DFT results

Task: estimate the DFT-r2SCAN result for glauberite Na2Ca(SO4)2.
Answer: principal EFG component Vzz at the Na site 0.62 ×10²¹ V/m², quadrupole asymmetry parameter for sodium 0.93, magnitude of the Na quadrupole coupling constant 1.55 MHz, highest nuclear quadrupole resonance frequency of sodium 0.879 MHz, principal EFG component Vzz at the Ca site 2.20 ×10²¹ V/m² and quadrupole asymmetry parameter for calcium 0.49

Task: estimate the DFT-r2SCAN result for Pd8 Pt4 Y1 (I4/mmm).
Answer: resistivity–mean free path product along the worst axis 14.4 ×10⁻¹⁶ Ω m²